We ran HSE06 on ThCr2Si2-type Cu2BaS2 and found that its computed band gap is 1.42 eV. In the lab, Cu2BaS2 (α, Pnma) shows a band gap of 2.3 eV.
When CeLiCs2Br6 elpasolite is calculated with r2SCAN+U (remark: the magnetic order is undecided), the largest atomic moment is 1.00 μB, the magnetisation is 0.03 T and the lead of parallel spins over the best other order is 0.0 meV per magnetic atom.
We ran r2SCAN+U on MnLiCl3 (P6322) and found that its formation energy is -1.78 eV/atom.
When AgBO2 (P21/c) is calculated with r2SCAN+rVV10, the density is 5.08 g/cm³, the energy above competing phases is 79 meV/atom and the cohesive energy is 5.42 eV/atom.
When Tc3Ta2Ti3 (P4mm) is calculated with r2SCAN+rVV10, the net magnetic moment is 0.00 μB/atom.
When CoRbCl4 (I41/a) is calculated with r2SCAN+U, the formation energy is -1.26 eV/atom.
We ran r²SCAN on Mn2SnS4 (Cmmm) and found that its density is 4.21 g/cm³, its energy above competing phases is -7 meV/atom and its cohesive energy is 3.91 eV/atom. Experiment gives Mn2SnS4 (tetragonal) a density of 4.15 g/cm³ (calculated from X-ray cell).
We ran PBE on Rb2CuMnCl6 (I4/mmm) and found that its largest atomic moment is 3.66 μB, its magnetisation is 0.18 T and its lead of parallel spins over the best other order is 14.8 meV per magnetic atom.